DFT results

| compound | system | theory | remark | result |
|---|---|---|---|---|
| an isolated pair of neutral Li and Cs atoms | lowest electronic state found, relative to the separate atoms | scalar-relativistic r2SCAN | not checked against measurements | V(r = 0.35 Å) 963.4 eV; V(r = 0.4 Å) 701.0 eV; V(r = 0.45 Å) 526.1 eV; V(r = 0.5 Å) 403.1 eV; V(r = 0.6 Å) 244.7 eV; V(r = 0.7 Å) 153.4 eV |
| isolated neutral Al–Ga atom pair | lowest state found, referenced to the free atoms | scalar-relativistic LDA | not checked against measurements | V(r = 1.1 Å) 40.34 eV; V(r = 1.2 Å) 26.99 eV; V(r = 1.3 Å) 18.12 eV; V(r = 1.4 Å) 11.97 eV; V(r = 1.5 Å) 7.607 eV; V(r = 1.6 Å) 4.487 eV |
| isolated neutral Cs–Os atom pair | lowest state found, referenced to the free atoms | scalar-relativistic LDA | not checked against measurements | V(r = 0.9 Å) 513.3 eV; V(r = 1 Å) 323.4 eV; V(r = 1.1 Å) 205.3 eV |
| isolated neutral Al–P atom pair | lowest state found, referenced to the free atoms | scalar-relativistic ωB97M-V | not checked against measurements | V(r = 0.9 Å) 75.68 eV; V(r = 1 Å) 51.21 eV; V(r = 1.1 Å) 35.09 eV; V(r = 1.2 Å) 23.81 eV; V(r = 1.3 Å) 15.63 eV; V(r = 1.4 Å) 9.676 eV |
| isolated neutral Xe–Pt atom pair | lowest state found, referenced to the free atoms | scalar-relativistic MP2 | not checked against measurements; lacks spin-orbit coupling, which matters here | V(r = 2 Å) 1.624 eV; V(r = 2.2 Å) -0.505 eV; V(r = 2.4 Å) -0.990 eV |
| isolated neutral Na–Ru atom pair | lowest state found, referenced to the free atoms | scalar-relativistic Hartree-Fock | not checked against measurements | V(r = 0.2 Å) 9036.2 eV; V(r = 0.25 Å) 5563.0 eV; V(r = 0.3 Å) 3624.3 eV; V(r = 0.35 Å) 2491.3 eV; V(r = 0.4 Å) 1788.9 eV; V(r = 0.45 Å) 1312.0 eV |
| isolated neutral Li–Al atom pair | lowest state found, referenced to the free atoms | scalar-relativistic r2SCAN | not checked against measurements | V(r = 0.6 Å) 88.52 eV; V(r = 0.7 Å) 53.86 eV; V(r = 0.8 Å) 34.15 eV; V(r = 0.9 Å) 22.66 eV; V(r = 1 Å) 15.70 eV; V(r = 1.1 Å) 11.26 eV |
| isolated neutral Ca–Au atom pair | lowest state found, referenced to the free atoms | scalar-relativistic r2SCAN | not checked against measurements | V(r = 0.7 Å) 694.7 eV; V(r = 0.8 Å) 409.6 eV; V(r = 0.9 Å) 249.1 eV; V(r = 1 Å) 155.9 eV; V(r = 1.1 Å) 99.43 eV; V(r = 1.2 Å) 63.83 eV |
| isolated neutral P–Ga atom pair | lowest state found, referenced to the free atoms | scalar-relativistic MP2 | not checked against measurements | V(r = 0.5 Å) 913.5 eV; V(r = 0.6 Å) 517.6 eV; V(r = 0.7 Å) 289.9 eV; V(r = 0.8 Å) 168.9 eV; V(r = 0.9 Å) 103.3 eV; V(r = 1 Å) 65.64 eV |
| an isolated pair of neutral Al and Sb atoms | lowest electronic state found, relative to the separate atoms | scalar-relativistic ωB97M-V | not checked against measurements | V(r = 1.2 Å) 47.66 eV; V(r = 1.3 Å) 32.23 eV; V(r = 1.4 Å) 21.81 eV; V(r = 1.5 Å) 14.54 eV; V(r = 1.6 Å) 9.402 eV; V(r = 1.8 Å) 3.220 eV |
| an isolated pair of neutral Sr and Zr atoms | lowest electronic state found, relative to the separate atoms | scalar-relativistic LDA | not checked against measurements | V(r = 1.3 Å) 58.09 eV; V(r = 1.4 Å) 38.44 eV; V(r = 1.5 Å) 25.30 eV; V(r = 1.6 Å) 16.45 eV; V(r = 1.8 Å) 6.530 eV; V(r = 2 Å) 2.009 eV |
| isolated neutral Li–Xe atom pair | lowest state found, referenced to the free atoms | scalar-relativistic ωB97M-V | not checked against measurements | V(r = 0.8 Å) 97.81 eV; V(r = 0.9 Å) 66.40 eV; V(r = 1 Å) 46.78 eV; V(r = 1.1 Å) 33.71 eV; V(r = 1.2 Å) 24.49 eV; V(r = 1.3 Å) 17.76 eV |
| isolated neutral Rb–Bi atom pair | lowest state found, referenced to the free atoms | scalar-relativistic LDA | not checked against measurements | V(r = 0.8 Å) 714.4 eV; V(r = 0.9 Å) 444.4 eV; V(r = 1 Å) 284.7 eV |
| isolated neutral Mo–Te atom pair | lowest state found, referenced to the free atoms | scalar-relativistic PBE0 | not checked against measurements | V(r = 0.35 Å) 8486.0 eV; V(r = 0.4 Å) 5828.8 eV; V(r = 0.45 Å) 4190.1 eV; V(r = 0.5 Å) 3116.1 eV; V(r = 0.6 Å) 1793.0 eV; V(r = 0.7 Å) 1036.9 eV |
| isolated neutral Mn–I atom pair | lowest state found, referenced to the free atoms | scalar-relativistic CCSD(T) | not checked against measurements | V(r = 2.2 Å) -1.268 eV |
| an isolated pair of neutral Au and Pb atoms | lowest electronic state found, relative to the separate atoms | scalar-relativistic r2SCAN | not checked against measurements; lacks spin-orbit coupling, which matters here | V(r = 2 Å) 1.810 eV; V(r = 2.2 Å) -1.418 eV; V(r = 2.4 Å) -2.563 eV |
| Si–Si pair (neutral atoms, isolated) | lowest state found, referenced to the free atoms | scalar-relativistic Hartree-Fock | not checked against measurements | V(r = 0.125 Å) 10041.7 eV; V(r = 0.15 Å) 7389.9 eV; V(r = 0.2 Å) 4329.5 eV; V(r = 0.25 Å) 2721.9 eV; V(r = 0.3 Å) 1819.8 eV; V(r = 0.35 Å) 1288.1 eV |
| isolated neutral Ge–Sb atom pair | lowest state found, referenced to the free atoms | scalar-relativistic Hartree-Fock | not checked against measurements | V(r = 2.2 Å) 0.095 eV |
| isolated neutral Mn–Zn atom pair | lowest state found, referenced to the free atoms | scalar-relativistic LDA | not checked against measurements | V(r = 2 Å) 0.816 eV; V(r = 2.2 Å) 0.178 eV; V(r = 2.4 Å) -0.182 eV; V(r = 2.6 Å) -0.317 eV; V(r = 2.8 Å) -0.345 eV |
| isolated neutral C–Al atom pair | lowest state found, referenced to the free atoms | scalar-relativistic PBE0 | not checked against measurements | V(r = 0.07 Å) 10149.9 eV; V(r = 0.1 Å) 6034.0 eV; V(r = 0.125 Å) 4237.9 eV; V(r = 0.15 Å) 3127.7 eV; V(r = 0.2 Å) 1898.7 eV; V(r = 0.25 Å) 1258.6 eV |
| an isolated pair of neutral Sc and Hf atoms | lowest electronic state found, relative to the separate atoms | scalar-relativistic ωB97M-V | not checked against measurements; lacks spin-orbit coupling, which matters here | V(r = 1.6 Å) 8.740 eV; V(r = 1.8 Å) 2.657 eV; V(r = 2 Å) 0.419 eV; V(r = 2.2 Å) -0.274 eV |
| isolated neutral Co–Os atom pair | lowest state found, referenced to the free atoms | scalar-relativistic CCSD(T) | not checked against measurements | V(r = 0.35 Å) 7349.1 eV; V(r = 0.9 Å) 233.0 eV |
| isolated neutral Mo–La atom pair | lowest state found, referenced to the free atoms | scalar-relativistic CCSD(T) | not checked against measurements; less sure, as one determinant describes the pair poorly | V(r = 0.9 Å) 410.1 eV; V(r = 2.2 Å) -2.229 eV |
| isolated neutral Sc–Ru atom pair | lowest state found, referenced to the free atoms | scalar-relativistic MP2 | not checked against measurements | V(r = 0.3 Å) 6408.5 eV; V(r = 0.35 Å) 4315.2 eV; V(r = 0.4 Å) 2999.1 eV; V(r = 0.45 Å) 2157.0 eV; V(r = 0.5 Å) 1588.6 eV; V(r = 0.6 Å) 908.7 eV |